compound & case & method & remark & μ(Mn solute) [μB] \\
\hline
Mn at the symmetric tilt GB in hcp Ru with boundary plane (10-11) and tilt axis [1-210] & substitutional (Ru replaced), solute loading 2.53 atoms per nm² & DFT-PBEsol & the functionals differ on the solute's moment & 1.42 \\
manganese at a Σ5 coincidence-site-lattice symmetric tilt boundary in fcc Ir, (210) plane and [001] tilt axis & substitutional (Ir replaced), solute loading 1.21 atoms per nm² & DFT-PBEsol & - & 3.45 \\
manganese at a Σ5 coincidence-site-lattice symmetric tilt boundary in fcc Cu, (210) plane and [001] tilt axis & substitutional (Cu replaced), solute loading 1.17 atoms per nm² & DFT (LDA) & - & 3.69 \\
Mn-for-Ti substitution at the (011) twin boundary of C54-TiSi2 & 3.53 solute atoms per square nanometre, a-axis shortest, c-axis longest & DFT (LDA) & the solute's site lies off the boundary plane; the functionals differ on the solute's moment & 0.00 \\
Mn substituting for Ru at the Σ3 (112)[1-10] symmetric tilt grain boundary in CsCl-type RuAl & 2.29 solutes per nm² of boundary & DFT-PBEsol & - & 2.97 \\
Mn substituting for Ni at the Σ3 (112)[1-10] symmetric tilt grain boundary in CsCl-type NiAl & 4.98 solutes per nm² of boundary & DFT-PBEsol & - & 2.15 \\
Mn-decorated Σ5 (310)[001] symmetric tilt grain boundary in bcc Mo & substitutional (Mo replaced), solute loading 6.37 atoms per nm² & DFT-r2SCAN & the functionals differ on the solute's moment & 2.97 \\
Σ11 (113) symmetric tilt grain boundary about the [1-10] axis in fluorite CoSi2, with Mn substituting for Co & 1.07 solutes per nm² of boundary & DFT-PBEsol & the functionals differ on the solute's moment & 0.93 \\
fcc Rh Σ3(111)[1-10] symmetric tilt GB (coherent twin) with Mn solute & substitutional (Rh replaced), solute loading 1.33 atoms per nm² & DFT (LDA) & - & 2.67 \\
Mn substituting for Cu at the (101)[010] symmetric tilt grain boundary in θ-CuAl2 & 1.08 solute atoms per nm² & DFT-PBEsol & a lower structure of the clean boundary exists; the solute's site lies off the boundary plane; the functionals differ on the solute's moment & 1.55 \\